First-principles data

| crystal | symmetry | theory | magnetocrystalline anisotropy constant [MJ/m³] | magnetic anisotropy energy (MAE) [meV per magnetic atom] |
|---|---|---|---|---|
| Rb2MoBr2F4 | I4/mmm | r2SCAN + SOC | -2.01 | -2.9 |